DFT results

DD-PBE0 on HSE06 geometries run on baddeleyite-type HfO2, W replacing Hf neighboring Sc replacing Hf, charge -1, spin 1, about C1 symmetry, nucleus: Hf with 7 O at 2.05 to 2.25 Å, 3.41 Å from the atom with the most spin (remark: hardly checked against measurements for such a metal; the isotropic part lacks core polarization) finished: isotropic ¹⁷⁷Hf hyperfine coupling a = 8.55 MHz, axial ¹⁷⁷Hf hyperfine coupling b (A∥ = a + 2b) = 0.26 MHz